crystal; case; functional; remark; result
reaction W(CH3)* → W* + CH3* on Si-terminated tetragonal WSi2(112) precovered with 4.8 CH per nm²; 1.24 nm² cell; optB88-vdW//rev-vdW-DF2; "this method puts whole depositions too far uphill; the surface itself rearranges; the layer rearranges into a higher form than its reference, and a lower one may exist"; energy change of the surface reaction, each species adsorbed on its own -0.10 eV
reaction Si₃H₈* → SiH₃SiHSiH₃* + H* on Si-terminated CoSi₂(111) precovered with 3.4 (EtCp) per nm²; 1.49 nm² cell; harmonic transition-state theory on rev-vdW-DF2; "this method missed its lab check on clean surfaces' barriers; the layer has a lower arrangement that the search missed"; "log10 k_fwd (s⁻¹) at 200 °C -9.3; log10 k_fwd (s⁻¹) at 300 °C -5.9; log10 k_fwd (s⁻¹) at 400 °C -3.5; log10 of the unblocked reaction probability per gas-surface encounter at 300 °C (no blocking by the layer) -18.8"
a single Fe adatom at a close-packed step of Ir(100); -; transition-state theory on r2SCAN+rVV10; this method missed its lab check on barriers; "terrace hopping rate per path at 25 °C 3.9e-06 s⁻¹; terrace hopping rate per path at 100 °C 0.017 s⁻¹; terrace hopping rate per path at 250 °C 220 s⁻¹; terrace hopping rate per path at 400 °C 44000 s⁻¹"
non-crystalline Si₂N₂O carrying NH₂ (1.7 per nm²), OH (3.4 per nm²) and NH (3.4 per nm²); recoil ejection of NH from the surface, kick along the outward normal to the group NH as a whole, which has 2 N-Si bonds to the surface and whose N lies 1.94 Å below the highest atom, 1.18 nm² cell at 0 K, one trajectory after a recoil of 10.66 eV; r2SCAN molecular dynamics; a learned potential made the glass; "peak restoring force F_max on NH 8.48 eV/Å; Δz of NH at F_max 0.79 Å; outgoing polar angle θ_out of NH at the point of escape 27 degrees; in-plane centre-of-mass kinetic energy of the NH group as it comes free 0.24 eV; internal (rotational + vibrational) kinetic energy of the ejected NH as it comes clear 0.65 eV; lattice kinetic energy as the departing NH clears the slab 1.93 eV"